Simulation summary

Co4La2GeSb3 (P-4m2) / GGA-PBEsol / transverse speed of sound in a polycrystal 2.438 km/s / elastic Debye temperature 307.0 K